Calculated properties

Q: What does r2SCAN meta-GGA give for sillimanite (Al₂SiO₅) (temperature: 600)?
A: The lattice thermal conductivity κL in the c direction at 600 K from the phonon BTE with the r2SCAN functional is 13.27 W/m-K.